r2SCAN meta-GGA gives Mg3HfPd4 (space group I4/mmm) a modulus of elasticity in shear of 34.3 GPa, a Young's modulus (Y) of 93.5 GPa, a Poisson's coefficient ν of 0.36, a crystal density of 8.54 g/cm^3, a bulk modulus −V(∂P/∂V) of 114 GPa and a universal anisotropy of 1.9.
r2SCAN meta-GGA gives Zr2AlSi3 (space group Amm2) a modulus of elasticity in shear of 94.7 GPa, a Young's modulus (Y) of 227 GPa, a Poisson's coefficient ν of 0.20, a crystal density of 4.76 g/cm^3, a bulk modulus −V(∂P/∂V) of 123 GPa and a universal anisotropy of 0.40.
r2SCAN meta-GGA gives CaIr2Sn2 (space group P4/nmm) a modulus of elasticity in shear of 28.4 GPa, a Young's modulus (Y) of 79.1 GPa, a Poisson's coefficient ν of 0.39, a crystal density of 10.3 g/cm^3, a bulk modulus −V(∂P/∂V) of 120 GPa and a universal anisotropy of 0.36.
r2SCAN meta-GGA gives Hf2ZrCo2Pd2As4 (space group Pm) a modulus of elasticity in shear of 61.9 GPa, a Young's modulus (Y) of 162 GPa, a Poisson's coefficient ν of 0.31, a crystal density of 9.66 g/cm^3, a bulk modulus −V(∂P/∂V) of 142 GPa and a universal anisotropy of 0.13.
r²SCAN+rVV10 gives C7H12Ag3N3O6S (space group P-1) a modulus of elasticity in shear of 9.8 GPa, a Young's modulus (Y) of 26.9 GPa, a Poisson's coefficient ν of 0.37, a crystal density of 3.13 g/cm^3, a bulk modulus −V(∂P/∂V) of 28.7 GPa and a universal anisotropy of 6.5.
r²SCAN+U predicts that NiNb2O6 (space group C2/m) has a modulus of elasticity in shear of 89.1 GPa, a Young's modulus (Y) of 231 GPa, a Poisson's coefficient ν of 0.29, a crystal density of 5.55 g/cm^3, a bulk modulus −V(∂P/∂V) of 180 GPa and a universal anisotropy of 1.5.
r2SCAN meta-GGA predicts that Sr2NiRh4Sb3 (space group P-4m2) has a modulus of elasticity in shear of 34.5 GPa, a Young's modulus (Y) of 93.5 GPa, a Poisson's coefficient ν of 0.36, a crystal density of 8.07 g/cm^3, a bulk modulus −V(∂P/∂V) of 108 GPa and a universal anisotropy of 0.33.
r2SCAN meta-GGA predicts that Pb2PtO4 (space group Pbam) has a modulus of elasticity in shear of 18.0 GPa, a Young's modulus (Y) of 48.4 GPa, a Poisson's coefficient ν of 0.34, a crystal density of 9.67 g/cm^3, a bulk modulus −V(∂P/∂V) of 35.5 GPa and a universal anisotropy of 10.
r2SCAN meta-GGA gives Y5Ag4Zn (space group P4/mmm) a modulus of elasticity in shear of 31.8 GPa, a Young's modulus (Y) of 82.9 GPa, a Poisson's coefficient ν of 0.30, a crystal density of 6.63 g/cm^3, a bulk modulus −V(∂P/∂V) of 70.8 GPa and a universal anisotropy of 0.17.
r2SCAN meta-GGA predicts that La4AgIn12 (space group Im-3m) has a modulus of elasticity in shear of 32.5 GPa, a Young's modulus (Y) of 82.3 GPa, a Poisson's coefficient ν of 0.27, a crystal density of 7.54 g/cm^3, a bulk modulus −V(∂P/∂V) of 58.6 GPa and a universal anisotropy of 0.07.
r2SCAN meta-GGA predicts that VFe4Ni3 (space group Immm) has a modulus of elasticity in shear of 71.2 GPa, a Young's modulus (Y) of 189 GPa, a Poisson's coefficient ν of 0.33, a crystal density of 8.09 g/cm^3, a bulk modulus −V(∂P/∂V) of 183 GPa and a universal anisotropy of 3.7.
r2SCAN meta-GGA gives In2O(AsO4) (space group P-1) a modulus of elasticity in shear of 46.3 GPa, a Young's modulus (Y) of 119 GPa, a Poisson's coefficient ν of 0.28, a crystal density of 6.01 g/cm^3, a bulk modulus −V(∂P/∂V) of 87.7 GPa and a universal anisotropy of 0.61.